Calculated properties

crystal & case & theory & E$_{vac}$ − E$_{F}$ [eV] \\
\hline
Zr$_{3}$Ag$_{5}$ intermetallic & (110)-oriented film, thickness of about 7 Å, with substitution of the outermost Ag by Zn & optB88-vdW & 3.35 \\